According to PET-MAD (a learned potential, unrelaxed), As for Ge in the film (site 17, with 5 Ti, 1 Ge and 3 Si as neighbours) at a contact of amorphous Ti0.50(Si,Ge)0.50 on Si0.5Ge0.5, wide sample 3 has a segregation energy E<sub>seg</sub> from the bulk of -0.651 eV.
According to r2SCAN (VASP, relaxed), the Sb-on-Si defect in atomic layer 3 (site 4, next to 4 Si atoms) of the Si/amorphous Ti<sub>0.50</sub>Si<sub>0.50</sub> junction, sample 14 has a segregation energy E<sub>seg</sub> from the bulk of -0.727 eV, a Φ<sub>Bn</sub> shift of -0.0907 eV and a V<sub>doped</sub> − V<sub>undoped</sub> of 10.0 Å^3.
According to HSE06, the Si jump along the Ge–O–Si(II) linkage at the +2.0%-strained Si(001)–SiO<sub>2</sub> interface (Ge on the other Si(II) site, model A, crossing no. 10, Si–O–Si angle of 139°) has a total-energy change for the migration step of 0.851 eV and a migration energy of 1.93 eV.
At the the mean of r2SCAN and BEEF-vdW level, oxygen adsorbed on Ni(111) strained by +4.85% (remark: may be unconverged) shows a work function change at 1/4 ML of 0.84 eV.
According to PET-MAD (a learned potential), a Σ5(310) grain boundary in Mo with C in hole 1 and O for its roomy atom has an average segregation energy per defect of -1.82 eV and an excess free volume of 0.973 Å.
At the HSE06 level, P hopping along Si²⁺-O-Si⁴⁺ at a Si(001)/SiO2 interface, model B (across 29: Si-O-Si 160°) with charge +1 shows a defect formation energy relative to the atom in c-Si and an equally charged host of 3.35 eV, a total-energy change for the migration step of 0.442 eV and a migration energy of 1.40 eV.
At the PET-MAD (a learned potential) level, a Σ13(510) grain boundary in Mo with vacancies at both the loose site and the tight site in a 3-fold supercell shows an average segregation energy per defect of 0.0592 eV, a grain boundary energy per unit area of 2.83 J/m^2 and an excess free volume of 0.406 Å.
At the PET-MAD (a learned potential) level, oxygen adsorbed on Be(0001) strained by +6.5% shows an O adsorption energy at 1/4 ML coverage of -5.09 eV, an incremental adsorption energy of O from 1/4 to 1/2 ML coverage of -5.52 eV, an adsorption energy of oxygen on increasing the coverage from 1/2 to 1 ML of -5.89 eV and a ν<sub>⊥</sub>(O) at 1/4 ML of 272 1/cm.
According to r2SCAN (our DFT code, free layers: 2, layers: 4, spin orbit: False), oxygen adsorbed on a single atomic layer of titanium on tungsten (110) subjected to +1% strain has an O adsorption energy at 1/4 ML coverage of -6.11 eV and a work function change at 1/4 ML of -0.11 eV.
At the PET-MAD (a learned potential) level, the O–Si(IV)–O hopping pathway for aluminum at the interface between Si(001) and SiO<sub>2</sub> (structure B, around site no. 4, Si–O–Si bridges of 125° and 131°) shows a formation energy with respect to the atom in crystalline silicon of 0.445 eV and a total-energy change for the migration step of 1.61 eV.
According to a tunnelling model on r2SCAN (VASP, relaxed, spin orbit: False), the Sb dopant occupying Si site 2 in layer 4 of an amorphous Ti<sub>0.50</sub>(Si,Ge)0.50 contact to Si<sub>0.5</sub>Ge<sub>0.5</sub> (1 Ge and 3 Si nearest neighbors, sample 9) has a log10 of the specific contact resistivity in Ω·cm² of -9.52.
According to PET-MAD (a learned potential, unrelaxed), the Ge-site Ga impurity in the amorphous overlayer of Ti<sub>0.33</sub>(Si,Ge)0.67/Si<sub>0.5</sub>Ge<sub>0.5</sub> contact sample #3 (site #6, neighbors Ti ×3, Ge ×1, Si ×2) has a segregation energy E<sub>seg</sub> from the bulk of -0.0703 eV.
According to PET-MAD (a learned potential), O hopping along Si⁰-Si²⁺-O at a Si(001)/SiO2 interface, model B (entry 29: Si-Si 2.36 Å, Si-O-Si 143°) at +5.0% strain has a total-energy change for the migration step of 5.20 eV and a migration energy of 5.67 eV.
At the kinetic Monte Carlo on the mean of r2SCAN and BEEF-vdW level, O-covered Nb(110) prepared by dosing 300 L of O<sub>2</sub> at 600 K (remark: a bulk oxide is more stable) shows a θ<sub>O</sub> of 1 ML.
At the PET-MAD (a learned potential) level, oxygen adsorbed on Tc(0001) strained by +3.6% shows an O adsorption energy at 1/4 ML coverage of -4.92 eV, an incremental adsorption energy of O from 1/4 to 1/2 ML coverage of -4.52 eV, an adsorption energy of oxygen on increasing the coverage from 1/2 to 1 ML of -4.08 eV and a ν<sub>⊥</sub>(O) at 1/4 ML of 507 1/cm.
At the PET-MAD (a learned potential) level, O<sub>2</sub>/Cu(111) (θ<sub>O</sub> = 1/2 ML) shows a dissociation barrier of O<sub>2</sub> of 0.22 eV and an energy change on dissociative chemisorption of O<sub>2</sub> of 0.108 eV.
According to a tunnelling model on r2SCAN (VASP, relaxed, k points: 4), Ga for Si in plane 3 (site 1, with 4 Si as neighbours) at a contact of amorphous Ti0.50Si0.50 on Si, sample 2 has a log10 of the specific contact resistivity in Ω·cm² of -8.93.
According to a tunnelling model on HSE06+SOC, Al at film void site 1 (neighbors Ti ×1, Ge ×2, Si ×1) in a-Ti<sub>0.50</sub>(Si,Ge)0.50/Si<sub>0.5</sub>Ge<sub>0.5</sub> contact stack sample #11 has a log10 of the specific contact resistivity in Ω·cm² of -8.94.
At the PET-MAD (a learned potential) level, oxygen adsorbed on a single atomic layer of aluminum over iridium on rhodium (111) subjected to -2.5% strain shows an O adsorption energy at 1/4 ML coverage of -5.21 eV, an incremental adsorption energy of O from 1/4 to 1/2 ML coverage of -5.34 eV, an adsorption energy of oxygen on increasing the coverage from 1/2 to 1 ML of -5.64 eV and a ν<sub>⊥</sub>(O) at 1/4 ML of 514 1/cm.
At the r2SCAN (VASP, relaxed, k points: 3) level, P for Si in plane 1 (site 5, with 1 Ti and 4 Si as neighbours) at a contact of amorphous Ti0.50Si0.50 on Si, wide sample 6 shows a segregation energy E<sub>seg</sub> from the bulk of -0.431 eV, a Φ<sub>Bn</sub> shift of -0.0448 eV and a V<sub>doped</sub> − V<sub>undoped</sub> of -4.48 Å^3.
At the r2SCAN (VASP, free layers: 2, k points: 12, layers: 4) level, oxygen adsorbed on Al(111) strained by -2% shows an O adsorption energy at 1/4 ML coverage of -4.53 eV, an incremental adsorption energy of O from 1/4 to 1/2 ML coverage of -4.75 eV, a work function change at 1/4 ML of -0.15 eV and a ν<sub>⊥</sub>(O) at 1/4 ML of 418 1/cm.
At the r2SCAN level, the C-doped Ir Σ3(111) GB (substitution at the open site) shows an average segregation energy per defect of -0.936 eV, a grain boundary energy per unit area of -2.16 J/m^2, an excess free volume of 0.836 Å and a resistance-area product of 1.040 fΩ m².
At the HSE06 level, Li migration in the +1 charge state along the Si⁰–Si²⁺–O path at the Si(001)/SiO<sub>2</sub> interface under +8.0% strain (model A, entry 20, Si–Si distance 2.36 Å, Si–O–Si angle 139°) shows a total-energy change for the migration step of -0.738 eV and a migration energy of 0.0727 eV.
According to PET-MAD (a learned potential), the S-doped Ru (10-12) GB (substitutional, loose + tight sites) has an average segregation energy per defect of -0.806 eV, a grain boundary energy per unit area of -0.765 J/m^2 and an excess free volume of 1.56 Å.
According to PET-MAD (a learned potential), an O adlayer on a monolayer Mo film atop Ag on the Au(111) substrate has an O adsorption energy at 1/4 ML coverage of -6.61 eV, an incremental adsorption energy of O from 1/4 to 1/2 ML coverage of -5.20 eV, an adsorption energy of oxygen on increasing the coverage from 1/2 to 1 ML of -4.72 eV and a ν<sub>⊥</sub>(O) at 1/4 ML of 438 1/cm.
According to r2SCAN (CP2K, relaxed), Si diffusion via Si⁰-Sn-O at the SiO<sub>2</sub>/Si(110) interface with Sn occupying the Si³⁺ site (model D, entry 7, d(Si-Si) = 2.23 Å, ∠Si-O-Si = 127°) has a total-energy change for the migration step of 1.72 eV and a migration energy of 2.51 eV.
According to r2SCAN, In substituting for Si in atomic layer 2 of the interface between amorphous Hf<sub>0.50</sub>Si<sub>0.50</sub> and Si (site 1, coordinated by 1 Hf and 4 Si, sample 3) has a V<sub>doped</sub> − V<sub>undoped</sub> of 5.91 Å^3, an energy left over after taking out the dopant atom of 0.0013 eV and an absolute residual volume change after dopant removal of 0.26 Å^3.
According to PET-MAD (a learned potential), C hopping along Si¹⁺-Si¹⁺-O at a Si(110)/SiO2 interface, model D (entry 20: Si-Si 2.33 Å, Si-O-Si 130°) has a formation energy with respect to the atom in crystalline silicon of 4.60 eV and a migration energy of 0 eV.
According to PET-MAD (a learned potential), O adsorbed on the Hf/Ir/Hf(0001) sandwich structure has an O adsorption energy at 1/4 ML coverage of -7.89 eV, an incremental adsorption energy of O from 1/4 to 1/2 ML coverage of -7.10 eV, an adsorption energy of oxygen on increasing the coverage from 1/2 to 1 ML of -6.88 eV and a ν<sub>⊥</sub>(O) at 1/4 ML of 444 1/cm.
According to the mean of r2SCAN and BEEF-vdW, oxygen on a monolayer of Pd on Ru on Ir(111) has an O adsorption energy at 1/4 ML coverage of -0.845 eV, an incremental adsorption energy of O from 1/4 to 1/2 ML coverage of -0.169 eV, an adsorption energy of oxygen on increasing the coverage from 1/2 to 1 ML of 1.02 eV, a work function change at 1/4 ML of 1.1 eV, a ν<sub>⊥</sub>(O) at 1/4 ML of 443 1/cm and a ΔE<sub>swap</sub> of the top two layers with O adsorbed of -0.12 eV/atom.
According to HSE06 (CP2K, on relaxed structures), N migrating along C-O-Si⁴⁺ (C substituting for Si⁴⁺) in amorphous SiO<sub>2</sub> (model A, across 1, Si-O-Si bond angle 119°) has a formation energy with respect to the atom in crystalline silicon of 1.49 eV, a total-energy change for the migration step of 0.846 eV and a migration energy of 0.846 eV.
At the PET-MAD (a learned potential) level, Si hopping along SiH2(for O)-Si⁴⁺-NH(for O) at a Si(001)/SiO2 interface, model A (around 19: Si-O-Si 144° and 155°) shows a formation energy with respect to the atom in crystalline silicon of 3.39 eV and a total-energy change for the migration step of 0.0968 eV.